Calculated properties

With r²SCAN, we obtain for orthorhombic GaInMgSc (space group Pmmm, #47) a number of 4s electrons per gallium atom in filled states of 1.3, a Ga 4s-band center vs. E_F (occupied states) of -6.26 eV, a number of 4p electrons per gallium atom in filled states of 2.6 and a Ga 4p-band center vs. E_F (occupied states) of -2.68 eV.

With r²SCAN, we obtain for Ca2Ir4PtB4 (space group Fmmm) (remark: metallic, and in good metals electrons carry most of the heat) a ratio of bulk to shear moduli (K/G) of 1.82, a longitudinal sound velocity of 5.37 km s⁻¹, a shear sound velocity of 3.03 km s⁻¹, a mean sound velocity v_m of 3.37 km s⁻¹, a Debye temperature of 416 K and a κ_L,min of 1.1 W/m·K.

Calculations on hexagonal Ti4C2SbS (space group P-6m2, #187) with r²SCAN yield a plasma energy ħω_p of 3.91 eV, a Fermi velocity v_F (rms) of 4.34 ×10⁵ m/s, a ρ·λ of 15.7 ×10⁻¹⁶ Ω m², a ħω_p,min of 2.67 eV, a max. plasma freq. of 4.40 eV and a ρλ product along the best axis of 12.4 ×10⁻¹⁶ Ω m².

Calculations on monoclinic Cd2Rb2PoO6 (space group C2/m, #12) with r2SCAN shifted to the HSE06 gap yield a theoretical absorption threshold measured from the band-gap energy of 0.64 eV, an absorption threshold for vertical transitions at α = 10 μm⁻¹ of 3.71 eV, an α at 589 nm (direct transitions only) of 0.00 per μm and an ideal solar cell efficiency for a 0.5 μm thick absorber with direct absorption only of 4.5 %.

With r2SCAN+rVV10, we obtain for monoclinic ThK2GeTe4 (space group P2/m, #10) a m_e* of 0.84 m_0.

Calculations on TaMnFeGa (space group F-43m) with r²SCAN yield a mean atoms-in-molecules (AIM) basin volume for Ta of 15.9 Å³, a mean atoms-in-molecules (AIM) basin volume for Mn of 12.7 Å³, a mean atoms-in-molecules (AIM) basin volume for Fe of 13.3 Å³ and a mean atoms-in-molecules (AIM) basin volume for Ga of 14.9 Å³.

Calculations on orthorhombic Mo2V2Ti (space group Cmcm, #63) with r²SCAN yield a plasma energy ħω_p of 5.22 eV, a Fermi velocity v_F (rms) of 3.93 ×10⁵ m/s, a ρ·λ of 7.59 ×10⁻¹⁶ Ω m², a ħω_p,min of 4.01 eV, a max. plasma freq. of 6.06 eV and a ρλ product along the best axis of 5.86 ×10⁻¹⁶ Ω m².

Calculations on monoclinic InSbF4 (space group P21/c, #14) with r2SCAN+rVV10 yield an elastic stiffness constant C44 of 6.4 GPa, an elastic stiffness constant C55 of 7.9 GPa, an elastic stiffness constant C66 of 3.7 GPa, an elastic stiffness constant C15 of -2.0 GPa, an elastic stiffness constant C25 of -6.5 GPa and an elastic stiffness constant C35 of 1.3 GPa.

With r²SCAN, we obtain for monoclinic V5Se2S2 (space group C2/m, #12) a mean atomic volume of 16.8 Å³ per atom.

With r²SCAN, we obtain for monoclinic PdMg11Sr (space group C2/m, #12) a Fermi-level density of states of 0.54 per eV per atom.

Calculations on orthorhombic RhMgCuO4 (space group Imma, #74) with r²SCAN yield a ratio of bulk to shear moduli (K/G) of 3.03, a longitudinal sound velocity of 6.70 km s⁻¹, a shear sound velocity of 3.21 km s⁻¹, a mean sound velocity v_m of 3.61 km s⁻¹, a Debye temperature of 487 K and a κ_L,min of 1.5 W/m·K.

Calculations on monoclinic Al3VTi6 (space group P21/m, #11) with r²SCAN yield a maximum spin moment within an atomic sphere of 1.87 Bohr magnetons.

With r2SCAN+rVV10, we obtain for tetragonal PtCs2Br2F4 (space group I4/mmm, #139) a V_zz(Cs) of 7.96 ×10²¹ V/m², an EFG asymmetry parameter η at the Cs site of 0.00, an absolute value of eQV_zz/h at the cesium nucleus of 0.660 MHz, a highest Cs NQR frequency of 0.141 MHz, a V_zz(Br) of 55.5 ×10²¹ V/m² and an EFG asymmetry parameter η at the Br site of 0.00.

Calculations on Mg2Ag3Zn (space group Cmmm) with r²SCAN yield a spectral width of the hyperbolic regime of 0.00 eV and an average interband dielectric loss factor ε″ over the 800–2500 nm band of 21.

Calculations on monoclinic Ni3SrGe2 (space group C2/m, #12) with r²SCAN yield a ħω_p (intraband, unscreened) of 3.37 eV, a lowest principal unscreened plasma frequency of 2.27 eV, an energy of the lowest plasmon mode of 14.86 eV, a localised surface plasmon Q factor (−ε_1/ε_2) for 633 nm light of 0.45, an α_s (opaque sample) of 40 % and a daylight transmission at 10 nm thickness of 40 %.

With r²SCAN, we obtain for orthorhombic AuHf3N (space group Cmcm, #63) a partial DOS of Hf 5d states at E_F per eV and Hf atom of 0.71, a partial DOS of Au 5d states at E_F per eV and Au atom of 0.15 and a partial DOS of N 2p states at E_F per eV and N atom of 0.045.

Calculations on orthorhombic In2SiF6 (space group Fmmm, #69) with r2SCAN+rVV10 yield a number of 2p electrons per fluorine atom in filled states of 5.6 and a VBM-referenced center of mass of the occupied F 2p partial DOS of -5.50 eV.

With r2SCAN+rVV10 shifted to the HSE06 gap, we obtain for RbPbYO3 (space group P21/m) an absorption threshold for vertical transitions at α = 1 μm⁻¹ of 4.09 eV, a theoretical absorption threshold measured from the band-gap energy of 0.15 eV, an absorption threshold for vertical transitions at α = 10 μm⁻¹ of 4.53 eV, an α at 589 nm (direct transitions only) of 0.00 per μm and an ideal solar cell efficiency for a 0.5 μm thick absorber with direct absorption only of 0.0 %.

Calculations on tetragonal NpTl2O4 (space group I4/mmm, #139) with r2SCAN+U yield a mean net atomic charge of Tl from Bader analysis of 0.78 e, a mean net atomic charge of Np from Bader analysis of 2.81 e and a mean net atomic charge of O from Bader analysis of -1.09 e.

Calculations on orthorhombic MnLiRb2Cl5 (space group Cmc21, #36) with r2SCAN+U+rVV10 yield an energy above the hull (EAH) of 57 meV per atom and a density of 2.84 g cm⁻³.

With r2SCAN+U, we obtain for Mg3Cr3O8 (space group R-3m) an Im ε_inter at ħω = 0.5 eV of 8.9, an Im ε_inter at ħω = 0.75 eV of 2.6, an Im ε_inter at ħω = 1 eV of 0.33, an Im ε_inter at ħω = 1.25 eV of 0.19, an Im ε_inter at ħω = 1.5 eV of 0.27 and an Im ε_inter at ħω = 2 eV of 0.53.

With r²SCAN, we obtain for monoclinic Hf5Sc (space group Cm, #8) a number of 3d electrons per scandium atom in filled states of 1.8, a Sc 3d-band center vs. E_F (occupied states) of -1.24 eV, a number of 5d electrons per hafnium atom in filled states of 3.1 and a Hf 5d-band center vs. E_F (occupied states) of -1.58 eV.

With r2SCAN+rVV10, we obtain for triclinic C14H32Gd2O28 (space group P-1, #2) a number of 2p electrons per carbon atom in filled states of 2.2, a VBM-referenced center of mass of the occupied C 2p partial DOS of -5.51 eV, a number of 2p electrons per oxygen atom in filled states of 4.8 and a VBM-referenced center of mass of the occupied O 2p partial DOS of -3.21 eV.

With r2SCAN+U, we obtain for monoclinic Cr5KO8 (space group C2/m, #12) a magnetization M of 0.00 μB/atom.